Computed values

SrNi2B2N [I4/mmm] by r2SCAN → formation energy from the elements -0.62 eV/atom
SrAg2Si2 [I4/mmm] by MS-PBEl (remark: doubtful: it includes the strain energy of another functional's geometry) → formation energy from the elements -0.26 eV/atom
Fe2Pd7 [Fmmm] by MACE-MPA-0 (machine-learned potential) → formation energy from the elements -0.10 eV/atom
ZrPtSi [Pnma] by PBEsol → formation energy from the elements -1.24 eV/atom